DFT results

Within r2SCAN+rVV10, In4O5(NO3)2 (#5) is found to have a formation energy of -1.14 eV/atom. Within optB86b-vdW, TiSiTe (#129) is found to have a formation energy of -0.64 eV/atom.